crystal, system, method, vinyl ligand spin population (Hirshfeld analysis)
gaseous SiH3(vinyl)⁺, "doublet, cation of: vinylsilane", ωB97X-D3(BJ), 0.88